Simulation summary

Q: What does GAM give for Cs2Pb2O3 [R-3m]?
A: The volume per atom is 30.2 Å³/atom.

Task: estimate the hybrid DFT (HSE06) result for TlYSSe [No. 187].
Answer: K0 44 GPa